Relaxed structures from a DFT study of Si on C's site next to vanadium (V, which isn't a vacancy) on Si's site in SiC (P63mc)

They can include metastable forms and reference structures, such as a clean host or a free molecule. Learned potentials proposed many of the starting structures, and made any amorphous part.

A periodic cell (C199Si200V, net moment 1 μB), relaxed in DD-r2SCAN (15.1% exact exchange):
400
Lattice="15.3472 0 0 -7.6736 13.291 0 0 0 20.0951" pbc="T T T"
Si 0 0 -0.002
Si 6.139 0.001 -0.001
Si 9.208 0.001 -0.002
Si -1.534 2.659 -0.001
Si 1.533 2.659 -0.001
Si 4.604 2.658 -0.001
Si 7.673 2.658 -0.002
Si 10.742 2.658 -0.002
Si -3.068 5.317 0
Si 0 5.317 0
Si 3.068 5.317 0.001
Si 6.139 5.316 -0.001
Si 9.208 5.316 -0.001
Si -4.603 7.975 -0.001
Si -1.535 7.975 0
Si 1.534 7.975 0
Si 4.603 7.975 -0.001
Si -6.139 10.633 -0.001
Si -3.07 10.632 -0.001
Si 0 10.632 0
Si 3.069 10.632 -0.001
Si 6.139 10.633 -0.002
C 0 0 1.882
C 3.068 -0.001 1.88
C 6.139 0.001 1.884
C 9.209 0.001 1.884
C 12.28 -0.001 1.879
C -1.533 2.659 1.881
C 1.534 2.659 1.882
C 4.605 2.658 1.885
C 7.674 2.658 1.884
C 10.743 2.658 1.884
C -3.068 5.317 1.883
C 0 5.317 1.884
C 3.068 5.317 1.884
C 6.14 5.316 1.885
C 9.207 5.316 1.884
C -4.603 7.975 1.882
C -1.535 7.975 1.883
C 1.534 7.975 1.884
C 4.603 7.975 1.882
C 7.673 7.976 1.88
C -6.139 10.633 1.882
C -3.07 10.632 1.882
C 0 10.632 1.883
C 3.07 10.632 1.881
C 6.139 10.633 1.882
Si 0 1.771 2.509
Si 3.067 1.771 2.507
Si 6.141 1.773 2.513
Si 9.207 1.773 2.512
Si 12.281 1.77 2.505
Si -1.534 4.43 2.511
Si 1.534 4.43 2.511
Si 4.603 4.431 2.509
Si 7.674 4.428 2.513
Si 10.745 4.431 2.508
Si -3.069 7.089 2.511
Si 0 7.089 2.512
Si 3.069 7.089 2.511
Si 6.139 7.091 2.507
Si 9.208 7.091 2.506
Si -4.605 9.747 2.51
Si -1.535 9.746 2.511
Si 1.535 9.746 2.511
Si 4.605 9.747 2.509
Si 7.674 9.748 2.51
Si -6.14 12.405 2.51
Si -3.072 12.404 2.506
Si 0 12.403 2.508
Si 3.073 12.403 2.505
Si 6.14 12.405 2.509
C 0.001 1.77 4.398
C 3.065 1.769 4.394
C 6.142 1.774 4.411
C 9.208 1.772 4.408
C 12.284 1.768 4.391
C -1.534 4.43 4.4
C 1.534 4.43 4.401
C 4.603 4.431 4.398
C 7.674 4.427 4.411
C 10.745 4.431 4.397
C -3.069 7.089 4.4
C 0 7.089 4.401
C 3.07 7.089 4.401
C 6.14 7.094 4.394
C 9.208 7.094 4.393
C -4.605 9.747 4.398
C -1.535 9.747 4.4
C 1.536 9.747 4.4
C 4.606 9.747 4.398
C 7.674 9.748 4.4
C -6.14 12.404 4.4
C -3.075 12.402 4.393
C 0 12.403 4.397
C 3.076 12.401 4.391
C 6.141 12.404 4.399
Si 0 -0.001 5.021
Si -1.532 2.657 5.018
Si 1.533 2.657 5.019
Si 4.595 2.656 5.008
Si 7.677 2.656 5.04
Si 10.756 2.655 5.007
Si -3.068 5.317 5.021
Si 0 5.317 5.022
Si 3.068 5.317 5.022
Si 6.136 5.326 5.008
Si 9.212 5.326 5.009
Si -4.604 7.977 5.019
Si -1.535 7.975 5.022
Si 1.535 7.975 5.022
Si 4.604 7.977 5.019
Si 7.674 7.978 5.019
Si -6.139 10.633 5.021
Si -3.071 10.631 5.019
Si 0 10.631 5.021
Si 3.072 10.631 5.018
Si 6.14 10.633 5.021
Si -4.606 13.289 5.019
Si -1.542 13.283 5.009
Si 1.544 13.282 5.007
Si 4.608 13.289 5.018
C 3.067 -0.001 6.904
C 10.77 2.65 6.879
C -1.528 2.655 6.901
C 1.53 2.656 6.902
C 4.582 2.652 6.887
C -3.068 5.317 6.905
C 0 5.316 6.905
C 3.068 5.317 6.906
C 6.133 5.339 6.887
C 9.214 5.341 6.883
C -4.603 7.98 6.901
C -1.535 7.975 6.905
C 1.535 7.975 6.905
C 4.604 7.98 6.902
C 7.674 7.977 6.904
C -6.14 10.633 6.905
C -3.074 10.629 6.901
C 0 10.631 6.905
C 3.075 10.629 6.901
C 6.14 10.633 6.905
C -7.673 13.29 6.905
C -1.553 13.274 6.883
C 1.556 13.272 6.879
C 4.608 13.289 6.903
C 7.682 2.653 6.977
Si 7.677 0.79 7.502
Si 1.533 0.885 7.535
Si 4.601 0.881 7.532
Si 10.748 0.883 7.529
Si 13.815 0.885 7.534
Si 0 3.544 7.533
Si 3.053 3.545 7.536
Si 12.293 3.544 7.534
Si 6.068 3.585 7.486
Si 9.293 3.589 7.502
Si -1.533 6.203 7.535
Si 1.532 6.204 7.536
Si 4.595 6.217 7.536
Si 7.676 6.208 7.532
Si 10.751 6.215 7.535
Si -3.07 8.861 7.533
Si 0 8.859 7.535
Si 3.07 8.861 7.533
Si 6.139 8.863 7.535
Si 9.209 8.863 7.535
Si -4.606 11.517 7.535
Si -1.542 11.506 7.535
Si 1.543 11.506 7.534
Si 4.606 11.517 7.534
Si 7.674 11.519 7.535
C 7.677 0.713 9.351
C 1.532 0.885 9.426
C 4.603 0.884 9.425
C 10.745 0.885 9.423
C 13.815 0.885 9.425
V 7.626 2.686 9.381
C -0.001 3.547 9.421
C 3.036 3.545 9.423
C 12.307 3.544 9.422
C 5.978 3.637 9.377
C 9.36 3.628 9.351
C -1.532 6.205 9.424
C 1.531 6.205 9.424
C 4.587 6.231 9.423
C 7.675 6.205 9.425
C 10.757 6.229 9.423
C -3.068 8.86 9.421
C 0 8.858 9.424
C 3.067 8.861 9.421
C 6.138 8.864 9.426
C 9.209 8.864 9.425
C -4.607 11.517 9.425
C -1.55 11.493 9.423
C 1.55 11.494 9.422
C 4.606 11.517 9.425
C 7.674 11.519 9.426
Si -1.523 2.658 10.047
Si 1.517 2.657 10.048
Si 10.774 2.661 10.05
Si -3.065 5.319 10.044
Si -0.001 5.318 10.046
Si 3.062 5.321 10.047
Si 9.229 5.339 10.05
Si -4.598 7.986 10.048
Si -1.534 7.974 10.045
Si 1.533 7.975 10.046
Si 4.596 7.99 10.048
Si 7.674 7.981 10.049
Si -6.141 10.634 10.048
Si -3.076 10.621 10.048
Si 0 10.628 10.044
Si 3.076 10.623 10.047
Si 6.14 10.634 10.048
Si -4.609 13.287 10.049
Si -1.543 13.262 10.05
Si 1.547 13.263 10.05
Si 4.608 13.289 10.047
Si 7.673 13.289 10.048
Si 4.555 2.653 10.058
Si 6.119 5.361 10.058
Si 7.662 2.665 11.656
C -0.001 -0.001 11.933
C -1.513 2.659 11.931
C 1.51 2.659 11.932
C 4.523 2.66 11.937
C 10.82 2.661 11.934
C -3.064 5.32 11.931
C -0.001 5.319 11.93
C 3.062 5.321 11.932
C 6.097 5.386 11.937
C 9.25 5.385 11.934
C -4.593 7.995 11.931
C -1.533 7.974 11.93
C 1.532 7.974 11.93
C 4.592 7.996 11.932
C 7.673 7.986 11.934
C -6.14 10.634 11.933
C -3.081 10.613 11.931
C 0 10.626 11.931
C 3.08 10.614 11.931
C 6.139 10.634 11.933
C -1.573 13.221 11.934
C 1.571 13.223 11.934
C -4.614 13.286 11.934
C 4.612 13.286 11.933
Si 5.971 1.673 12.603
Si 9.371 1.678 12.592
Si -0.002 1.771 12.564
Si 3.023 1.771 12.565
Si 12.319 1.772 12.563
Si -1.531 4.431 12.559
Si 1.529 4.431 12.56
Si 4.594 4.437 12.567
Si 10.751 4.436 12.565
Si 7.675 4.625 12.603
Si -3.067 7.092 12.559
Si -0.001 7.089 12.558
Si 3.066 7.093 12.56
Si 6.117 7.129 12.565
Si 9.23 7.127 12.562
Si -4.606 9.748 12.564
Si -1.537 9.743 12.559
Si 1.536 9.744 12.559
Si 4.604 9.749 12.564
Si 7.673 9.753 12.562
Si -6.145 12.402 12.562
Si -3.092 12.367 12.562
Si -0.001 12.395 12.565
Si 3.09 12.369 12.563
Si 6.143 12.403 12.561
C -0.001 7.089 14.45
C -0.001 1.771 14.455
C 3.057 1.771 14.455
C 6.109 1.757 14.479
C 9.231 1.759 14.471
C 12.286 1.771 14.454
C -1.535 4.431 14.451
C 1.533 4.431 14.451
C 4.604 4.431 14.458
C 10.741 4.431 14.456
C 7.672 4.464 14.479
C -3.07 7.09 14.451
C 3.068 7.09 14.451
C 6.134 7.1 14.455
C 9.211 7.099 14.454
C -4.606 9.748 14.454
C -1.536 9.747 14.451
C 1.534 9.747 14.451
C 4.604 9.748 14.455
C 7.673 9.75 14.452
C -6.142 12.404 14.452
C -3.077 12.397 14.454
C -0.002 12.406 14.456
C 3.075 12.398 14.454
C 6.14 12.404 14.452
Si 7.671 2.66 15.039
Si -0.001 0 15.074
Si -1.532 2.659 15.076
Si 1.529 2.659 15.076
Si 4.589 2.658 15.086
Si 10.754 2.659 15.082
Si -3.069 5.318 15.072
Si -0.001 5.318 15.071
Si 3.067 5.318 15.073
Si 6.132 5.33 15.086
Si 9.214 5.329 15.085
Si -4.602 7.978 15.076
Si -1.535 7.975 15.071
Si 1.533 7.975 15.071
Si 4.601 7.979 15.076
Si 7.673 7.98 15.074
Si -6.14 10.634 15.074
Si -3.072 10.63 15.076
Si -0.001 10.632 15.072
Si 3.07 10.63 15.076
Si 6.139 10.634 15.074
Si -4.609 13.289 15.074
Si -1.543 13.28 15.085
Si 1.54 13.282 15.082
Si 4.607 13.29 15.074
C 7.673 2.659 16.939
C -0.001 0 16.957
C 3.068 0 16.958
C 12.278 0 16.957
C -1.534 2.66 16.959
C 1.533 2.66 16.96
C 4.598 2.66 16.965
C 10.747 2.66 16.963
C -3.069 5.318 16.958
C -0.001 5.317 16.956
C 3.067 5.318 16.958
C 6.134 5.321 16.965
C 9.212 5.321 16.965
C -4.603 7.975 16.959
C -1.535 7.975 16.956
C 1.534 7.975 16.956
C 4.602 7.976 16.96
C 7.673 7.976 16.958
C -6.14 10.633 16.957
C -3.07 10.631 16.959
C -0.001 10.632 16.958
C 3.068 10.632 16.959
C 6.138 10.633 16.957
C -1.537 13.286 16.965
C 1.535 13.287 16.963
Si 1.533 0.887 17.585
Si 4.602 0.886 17.587
Si 7.673 0.888 17.58
Si 10.743 0.886 17.586
Si 13.812 0.887 17.584
Si -0.001 3.546 17.586
Si 3.066 3.547 17.589
Si 6.139 3.544 17.581
Si 9.206 3.544 17.58
Si 12.279 3.546 17.588
Si -1.535 6.203 17.584
Si 1.533 6.203 17.584
Si 4.6 6.204 17.589
Si 7.673 6.204 17.587
Si 10.745 6.204 17.589
Si -3.069 8.86 17.586
Si -0.001 8.86 17.584
Si 3.067 8.861 17.586
Si 6.138 8.862 17.585
Si 9.208 8.861 17.585
Si -4.605 11.518 17.585
Si -1.535 11.516 17.589
Si 1.534 11.517 17.588
Si 4.603 11.519 17.584
Si 7.673 11.519 17.585
C 1.534 0.887 19.474
C 4.603 0.886 19.476
C 7.673 0.888 19.472
C 10.743 0.886 19.475
C 13.813 0.887 19.474
C 0 3.546 19.475
C 3.068 3.546 19.478
C 6.14 3.544 19.473
C 9.207 3.544 19.473
C 12.278 3.545 19.477
C -1.535 6.203 19.474
C 1.534 6.203 19.475
C 4.602 6.203 19.478
C 7.673 6.203 19.476
C 10.744 6.203 19.478
C -3.069 8.86 19.475
C 0 8.86 19.474
C 3.068 8.86 19.475
C 6.138 8.861 19.474
C 9.209 8.861 19.474
C -4.604 11.519 19.474
C -1.535 11.518 19.478
C 1.534 11.518 19.477
C 4.604 11.518 19.474
C 7.673 11.519 19.474
Si 3.068 0 20.093
Si 12.279 0 20.092
Si 7.673 7.976 20.093

A periodic cell (C199Si200V, charge -1, net moment 2 μB), relaxed in DD-r2SCAN (15.1% exact exchange):
400
Lattice="15.3472 0 0 -7.6736 13.291 0 0 0 20.0951" pbc="T T T"
Si -0.001 0.001 -0.001
Si 6.139 0.001 -0.001
Si 9.207 0.001 -0.001
Si -1.534 2.66 -0.001
Si 1.533 2.66 -0.001
Si 4.604 2.659 -0.001
Si 7.673 2.659 -0.001
Si 10.742 2.659 -0.001
Si -3.068 5.318 0.001
Si -0.001 5.317 0
Si 3.067 5.318 0.001
Si 6.139 5.316 -0.001
Si 9.207 5.316 -0.001
Si -4.603 7.975 -0.001
Si -1.535 7.975 0
Si 1.534 7.975 0
Si 4.602 7.975 -0.001
Si -6.139 10.633 -0.001
Si -3.07 10.632 -0.001
Si -0.001 10.631 0.001
Si 3.069 10.632 -0.001
Si 6.138 10.633 -0.001
C -0.001 0 1.881
C 3.067 -0.001 1.878
C 6.138 0.001 1.883
C 9.208 0.001 1.883
C 12.279 -0.001 1.878
C -1.534 2.659 1.881
C 1.533 2.659 1.881
C 4.604 2.658 1.883
C 7.673 2.659 1.882
C 10.742 2.658 1.883
C -3.069 5.318 1.883
C -0.001 5.317 1.884
C 3.068 5.318 1.883
C 6.139 5.317 1.883
C 9.207 5.317 1.883
C -4.604 7.976 1.881
C -1.535 7.975 1.884
C 1.534 7.975 1.884
C 4.603 7.976 1.881
C 7.673 7.977 1.878
C -6.14 10.633 1.881
C -3.07 10.632 1.881
C -0.001 10.632 1.883
C 3.069 10.632 1.881
C 6.139 10.633 1.881
Si -0.001 1.772 2.511
Si 3.066 1.771 2.507
Si 6.141 1.774 2.515
Si 9.205 1.774 2.515
Si 12.28 1.771 2.507
Si -1.535 4.431 2.513
Si 1.534 4.431 2.513
Si 4.602 4.431 2.51
Si 7.673 4.427 2.515
Si 10.744 4.431 2.51
Si -3.07 7.089 2.513
Si -0.001 7.089 2.513
Si 3.069 7.089 2.513
Si 6.139 7.092 2.507
Si 9.207 7.092 2.507
Si -4.605 9.747 2.511
Si -1.535 9.747 2.513
Si 1.534 9.747 2.513
Si 4.604 9.747 2.511
Si 7.673 9.748 2.511
Si -6.14 12.405 2.511
Si -3.073 12.404 2.507
Si -0.001 12.404 2.51
Si 3.072 12.404 2.507
Si 6.139 12.405 2.511
C -0.001 1.771 4.398
C 3.063 1.768 4.39
C 6.141 1.774 4.406
C 9.205 1.774 4.406
C 12.283 1.768 4.39
C -1.535 4.43 4.401
C 1.534 4.43 4.401
C 4.602 4.432 4.395
C 7.673 4.428 4.406
C 10.744 4.432 4.395
C -3.07 7.089 4.401
C -0.001 7.089 4.402
C 3.069 7.089 4.401
C 6.139 7.096 4.39
C 9.207 7.096 4.39
C -4.606 9.748 4.398
C -1.536 9.747 4.401
C 1.535 9.747 4.401
C 4.605 9.748 4.398
C 7.673 9.749 4.399
C -6.141 12.404 4.399
C -3.077 12.402 4.39
C -0.001 12.404 4.395
C 3.076 12.402 4.39
C 6.14 12.404 4.399
Si -0.001 0 5.023
Si 3.067 -0.001 5.02
Si 12.279 -0.001 5.02
Si -1.534 2.657 5.021
Si 1.533 2.657 5.021
Si 4.594 2.654 5.01
Si 10.752 2.654 5.01
Si -3.071 5.316 5.024
Si -0.001 5.316 5.024
Si 3.07 5.316 5.024
Si 6.137 5.327 5.01
Si 9.209 5.327 5.01
Si -4.606 7.977 5.021
Si -1.536 7.975 5.024
Si 1.535 7.975 5.024
Si 4.605 7.977 5.021
Si 7.673 7.978 5.02
Si -6.14 10.634 5.023
Si -3.072 10.633 5.021
Si -0.001 10.634 5.024
Si 3.071 10.633 5.021
Si 6.139 10.634 5.023
Si -1.544 13.285 5.01
Si 1.543 13.285 5.01
Si 7.673 2.659 5.057
C -0.001 -0.001 6.905
C 4.577 2.649 6.875
C 10.769 2.649 6.875
C -1.53 2.656 6.901
C 1.529 2.656 6.901
C -3.069 5.317 6.907
C -0.001 5.317 6.906
C 3.068 5.317 6.907
C 6.133 5.344 6.875
C 9.213 5.344 6.875
C -4.604 7.981 6.901
C -1.535 7.975 6.906
C 1.534 7.975 6.906
C 4.603 7.981 6.901
C 7.673 7.979 6.904
C -6.141 10.634 6.905
C -3.075 10.63 6.901
C -0.001 10.633 6.907
C 3.074 10.63 6.901
C 6.139 10.634 6.905
C -4.608 13.29 6.904
C -1.557 13.274 6.875
C 1.555 13.274 6.875
C 4.607 13.29 6.904
C 7.673 2.659 6.965
Si 7.673 0.798 7.508
Si 1.533 0.886 7.535
Si 4.604 0.887 7.53
Si 10.742 0.887 7.53
Si 13.813 0.886 7.535
Si -0.001 3.543 7.534
Si 3.059 3.542 7.538
Si 12.287 3.542 7.538
Si 6.062 3.589 7.508
Si 9.285 3.589 7.508
Si -1.535 6.203 7.537
Si 1.534 6.203 7.537
Si 4.601 6.213 7.538
Si 7.673 6.203 7.53
Si 10.745 6.213 7.538
Si -3.071 8.862 7.534
Si -0.001 8.861 7.537
Si 3.07 8.862 7.534
Si 6.138 8.862 7.535
Si 9.208 8.862 7.535
Si -4.606 11.519 7.535
Si -1.543 11.512 7.538
Si 1.542 11.512 7.538
Si 4.605 11.519 7.535
Si 7.673 11.519 7.536
C 7.673 0.658 9.329
C 5.941 3.659 9.33
C 9.406 3.659 9.33
C 1.531 0.885 9.426
C 4.604 0.887 9.423
C 10.742 0.887 9.423
C 13.815 0.885 9.426
V 7.673 2.659 9.385
C -0.001 3.546 9.422
C 3.03 3.543 9.425
C 12.316 3.543 9.425
C -1.532 6.205 9.425
C 1.531 6.205 9.425
C 4.586 6.238 9.425
C 7.673 6.202 9.423
C 10.76 6.238 9.425
C -3.069 8.86 9.422
C -0.001 8.857 9.425
C 3.068 8.86 9.422
C 6.138 8.865 9.426
C 9.208 8.865 9.426
C -4.608 11.518 9.426
C -1.556 11.487 9.425
C 1.555 11.487 9.425
C 4.607 11.518 9.426
C 7.673 11.519 9.426
Si -0.001 -0.001 10.047
Si 3.07 0.001 10.047
Si 12.276 0.001 10.047
Si -1.521 2.659 10.047
Si 1.52 2.659 10.047
Si 4.577 2.671 10.046
Si 10.77 2.671 10.046
Si -3.067 5.318 10.043
Si -0.001 5.317 10.044
Si 3.066 5.318 10.043
Si 6.114 5.334 10.046
Si 9.232 5.334 10.046
Si -4.597 7.987 10.047
Si -1.535 7.975 10.044
Si 1.534 7.975 10.044
Si 4.596 7.987 10.047
Si 7.673 7.974 10.047
Si -6.141 10.634 10.047
Si -3.077 10.621 10.047
Si -0.001 10.63 10.043
Si 3.076 10.621 10.047
Si 6.14 10.634 10.047
Si -1.538 13.262 10.046
Si 1.537 13.262 10.046
Si 7.673 2.659 11.658
C -0.001 -0.001 11.933
C -1.511 2.658 11.933
C 1.51 2.658 11.933
C 4.524 2.66 11.937
C 10.822 2.66 11.937
C -3.064 5.32 11.931
C -0.001 5.319 11.93
C 3.063 5.32 11.931
C 6.097 5.385 11.937
C 9.249 5.385 11.937
C -4.593 7.996 11.933
C -1.534 7.974 11.93
C 1.533 7.974 11.93
C 4.592 7.996 11.933
C 7.673 7.985 11.934
C -6.141 10.634 11.933
C -3.082 10.613 11.933
C -0.001 10.626 11.931
C 3.081 10.613 11.933
C 6.14 10.634 11.933
C -1.574 13.222 11.937
C 1.573 13.222 11.937
C -4.614 13.286 11.934
C 4.613 13.286 11.934
Si 5.982 1.682 12.601
Si 9.364 1.682 12.601
Si -0.001 1.771 12.563
Si 3.029 1.774 12.561
Si 12.317 1.774 12.561
Si -1.532 4.431 12.557
Si 1.531 4.431 12.557
Si 4.598 4.434 12.563
Si 10.748 4.434 12.563
Si 7.673 4.611 12.601
Si -3.068 7.092 12.557
Si -0.001 7.089 12.556
Si 3.067 7.092 12.557
Si 6.117 7.123 12.561
Si 9.229 7.123 12.561
Si -4.606 9.748 12.563
Si -1.537 9.744 12.557
Si 1.536 9.744 12.557
Si 4.605 9.748 12.563
Si 7.673 9.751 12.559
Si -6.143 12.403 12.559
Si -3.089 12.37 12.561
Si -0.001 12.399 12.563
Si 3.088 12.37 12.561
Si 6.142 12.403 12.559
C -0.001 7.089 14.449
C -0.001 1.771 14.455
C 3.058 1.77 14.456
C 6.108 1.755 14.485
C 9.239 1.755 14.485
C 12.288 1.77 14.456
C -1.535 4.43 14.451
C 1.533 4.43 14.451
C 4.605 4.43 14.458
C 10.741 4.43 14.458
C 7.673 4.466 14.485
C -3.07 7.09 14.451
C 3.069 7.09 14.451
C 6.135 7.1 14.456
C 9.211 7.1 14.456
C -4.606 9.748 14.455
C -1.536 9.747 14.451
C 1.535 9.747 14.451
C 4.605 9.748 14.455
C 7.673 9.75 14.452
C -6.142 12.404 14.452
C -3.078 12.397 14.456
C -0.001 12.407 14.458
C 3.076 12.397 14.456
C 6.141 12.404 14.452
Si 7.673 2.659 15.035
Si -0.001 0 15.072
Si -1.532 2.659 15.074
Si 1.531 2.659 15.074
Si 4.591 2.657 15.085
Si 10.755 2.657 15.085
Si -3.07 5.317 15.071
Si -0.001 5.317 15.069
Si 3.069 5.317 15.071
Si 6.134 5.329 15.085
Si 9.213 5.329 15.085
Si -4.603 7.978 15.074
Si -1.535 7.975 15.069
Si 1.534 7.975 15.069
Si 4.602 7.978 15.074
Si 7.673 7.979 15.072
Si -6.14 10.634 15.072
Si -3.072 10.63 15.074
Si -0.001 10.634 15.071
Si 3.071 10.63 15.074
Si 6.139 10.634 15.072
Si -4.608 13.29 15.072
Si -1.543 13.281 15.085
Si 1.542 13.281 15.085
Si 4.607 13.29 15.072
C 7.673 2.659 16.941
C -0.001 0 16.957
C 3.068 0 16.958
C 12.278 0 16.958
C -1.534 2.66 16.96
C 1.533 2.66 16.96
C 4.597 2.661 16.967
C 10.749 2.661 16.967
C -3.068 5.318 16.958
C -0.001 5.318 16.956
C 3.067 5.318 16.958
C 6.133 5.321 16.967
C 9.213 5.321 16.966
C -4.603 7.976 16.96
C -1.535 7.975 16.956
C 1.534 7.975 16.956
C 4.602 7.976 16.96
C 7.673 7.976 16.958
C -6.14 10.633 16.957
C -3.069 10.631 16.96
C -0.001 10.631 16.958
C 3.068 10.631 16.96
C 6.139 10.633 16.957
C -1.537 13.285 16.967
C 1.536 13.285 16.967
Si 1.534 0.887 17.584
Si 4.603 0.886 17.586
Si 7.673 0.888 17.58
Si 10.743 0.886 17.586
Si 13.812 0.887 17.584
Si -0.001 3.546 17.585
Si 3.067 3.547 17.589
Si 6.14 3.544 17.58
Si 9.206 3.544 17.58
Si 12.28 3.547 17.589
Si -1.534 6.203 17.584
Si 1.533 6.203 17.584
Si 4.601 6.204 17.589
Si 7.673 6.204 17.586
Si 10.745 6.204 17.589
Si -3.069 8.86 17.585
Si -0.001 8.86 17.584
Si 3.068 8.86 17.585
Si 6.138 8.861 17.584
Si 9.209 8.861 17.584
Si -4.604 11.519 17.584
Si -1.535 11.516 17.589
Si 1.534 11.516 17.589
Si 4.603 11.519 17.584
Si 7.673 11.519 17.584
C 1.534 0.887 19.474
C 4.603 0.886 19.476
C 7.673 0.888 19.473
C 10.743 0.886 19.476
C 13.813 0.887 19.474
C -0.001 3.546 19.474
C 3.068 3.546 19.478
C 6.139 3.544 19.473
C 9.207 3.544 19.473
C 12.279 3.546 19.478
C -1.534 6.203 19.474
C 1.533 6.203 19.474
C 4.602 6.203 19.478
C 7.673 6.204 19.476
C 10.744 6.203 19.478
C -3.069 8.86 19.474
C -0.001 8.86 19.474
C 3.068 8.86 19.474
C 6.137 8.861 19.474
C 9.209 8.861 19.474
C -4.604 11.518 19.474
C -1.535 11.517 19.478
C 1.534 11.517 19.478
C 4.603 11.518 19.474
C 7.673 11.519 19.474
Si 3.068 0 20.093
Si 12.278 0 20.093
Si 7.673 7.976 20.093
